Calculated properties

CH on Se's site in free-standing monolayer 1T-HfSe2 / rev-vdW-DF2 / most stable charge state for EF at midgap -1 e
zinc blende GeSi, potassium-on-germanium substitution, chemical potentials referenced to the elemental phases / HSE06 (remark: not converged with the cell's size; not checked against measurements) / stable charge state q at midgap EF 0.00 e / formation energy (charge +1, Fermi level at VBM) 4.92 eV / formation energy (charge 0, Fermi level at VBM) 4.93 eV
Nb_Te point defect in suspended monolayer 2H-MoTe2 / HSE06 / most stable charge state for EF at midgap 0.00 e / highest thermodynamically stable charge state 1 e / minimum stable charge state -1 e
Pd adatom on freestanding monolayer 1T-ZrSe2 / rev-vdW-DF2 / most stable charge state for EF at midgap 0.00 e
single Cl adatom on a free-standing 2H WSe2 monolayer with 2% in-plane biaxial compression / HSE06 / most stable charge state for EF at midgap -1 e / highest thermodynamically stable charge state 0.00 e / minimum stable charge state -1 e
W on Hf's site beside a vacancy of S in free-standing monolayer 1T-HfS2 / rev-vdW-DF2 (remark: a further charge may be stable) / most stable charge state for EF at midgap 1 e
single Ni atom adsorbed on the S side of free-standing 2H Janus MoSSe monolayer / r2SCAN+rVV10 / most stable charge state for EF at midgap 0.00 e
substitutional Re on the Sn site in freestanding 1T-SnS2 monolayer / dielectric-dependent range-separated hybrid r2SCAN (remark: a charge is only barely stable) / most stable charge state for EF at midgap 0.00 e / highest thermodynamically stable charge state 1 e / minimum stable charge state -2 e
adjacent Nb-on-W and F-on-S substitution pair in suspended monolayer 2H-WS2 / dielectric-dependent range-separated hybrid r2SCAN (remark: a charge is only barely stable) / most stable charge state for EF at midgap 0.00 e / highest thermodynamically stable charge state 1 e / minimum stable charge state -1 e
an adatom of S on free-standing monolayer 1T-PtSe2 / dielectric-dependent range-separated hybrid r2SCAN / most stable charge state for EF at midgap 0.00 e / lone stable charge state 0.00 e
one Pt adatom on unsupported pentagonal single-layer PdSe2 / rev-vdW-DF2 / most stable charge state for EF at midgap 0.00 e